Simulation summary

SbO₅As [P2₁2₁2₁, #19]
functional: DFT (r2SCAN)
energy separation between the highest and second-highest valence bands at the VBM k-point: 0.00 eV
smallest energy separation to the next band among states near the valence band maximum: 0.00 eV
absolute VBM offset between spin channels: 0.00 eV

Pd₄Lu₃ [R-3, #148]
functional: r²SCAN+rVV10
V/N: 19.0 Å³ per atom

Pb₄Al₂AgZr₈N₄ [Pmm2, #25]
functional: DFT (r2SCAN)
E_f: -0.92 eV per atom

TiCrO₃ [P-1, #2]
functional: r²SCAN+U
calculated minimum direct band gap: 1.21 eV

TiLuSi [P4/nmm, #129]
functional: DFT (PBEsol)
V/N: 18.9 Å³ per atom

Hf₂CsN₃ [I4/mmm, #139]
functional: hybrid DFT (HSE06)
calculated minimum direct band gap: 2.21 eV

TaW2 [Cmcm]
functional: DFT (r2SCAN)
net magnetic moment μ: 0.00 μ_B/atom

Ni₉Ca₂B [P6/mmm, #191]
functional: DFT (r2SCAN)
E_f: -0.18 eV per atom